First-principles data

formula  symmetry  system  theory  ionization energy [eV]
Cs₂CaCd₂S₄(010) surface  C2/m, No. 12  8.4 Å thick film  DFT (LDA)  4.50